DFT results

When the Ca–Ge complex (Ca_Al–Ge_Al) in wurtzite AlN (charge +1, spin 1/2, about C1 symmetry, nucleus: Ca with 5 N at 2.17 to 2.90 Å, part of the defect, 2.21 Å from the atom with the most spin) is calculated with PBEsol on HSE06 geometries (remark: the isotropic part lacks core polarization), the isotropic hyperfine coupling constant a_iso of ⁴³Ca is 4.47 MHz and the anisotropic ⁴³Ca hyperfine constant b (A∥ = a + 2b) is -8.63 MHz.